Computed values

RPBE predicts that P(O) (site 2 of 4) in Hf3Sr2BaO9 (space group P4/mmm, No. 123) (substitution level 1/18) (remark: doubtful: it includes the strain energy of another functional's geometry) has a substitution energy of 6.62 eV.
r2SCAN+D3(BJ)-ATM predicts that Bi(Te) (next to 3 Pt) in PtHfSe2Te2 (space group P3m1, No. 156) (substitution level 1/8) (remark: doubtful: it includes the strain energy of another functional's geometry) has a substitution energy of 0.61 eV.
r2SCAN meta-GGA gives Ge(Al) in Al (aluminium) (space group I4/mmm, No. 139) (substitution level 1/36) a substitution energy of 0.62 eV.
r2SCAN+D3(BJ) gives N(O) (next to 1 Ga) in GaInSc2O6 (space group Cm, No. 8) (substitution level 1/18) (remark: doubtful: this method may have relaxed the cell to another structure than the given one) a substitution energy of 5.10 eV.
PET-OMat-S (machine-learned potential) gives Cl(S) in Pb4SSeTe2 (space group R3m, No. 160) (substitution level 1/4) a substitution energy of -0.81 eV.
BLYP+D3(BJ) gives Sb substituting for Ge (site 1 of 2) in SnGe2SiO8 (space group Imm2) (1 in 6) (remark: doubtful: it includes the strain energy of another functional's geometry) a substitution energy of 2.05 eV.
SevenNet-0 (machine-learned potential) predicts that O(N) (site 1 of 2) in Hf4CN3 (space group R-3m, No. 166) (substitution level 1/12) has a substitution energy of -1.21 eV.
DFT (PBE) predicts that Se(Cl) in K2PtCl4 (potassium chloroplatinite) (space group P4/mmm, No. 123) (substitution level 1/16) has a substitution energy of 2.01 eV.
PBE+D3(BJ) gives As substituting for Se (site 5 of 6) in Sb4S3Se3 (space group Pm) (1 in 12) a substitution energy of 1.36 eV.
DFT (PBEsol) predicts that Se(S) (next to 2 Sc and 2 Zr) in ZrSc2As2S2 (space group Pmmm, No. 47) (substitution level 1/8) has a substitution energy of 0.35 eV.
r2SCAN+D3(BJ) predicts that P substituting for Se (next to 3 Ti) in TiMoS2Se2 (space group P3m1) (1 in 8) has a substitution energy of 1.95 eV.
DFT (PBEsol) gives Zn(Pt) in Au4Pt (space group R-3m, No. 166) (substitution level 1/7) a substitution energy of -0.83 eV.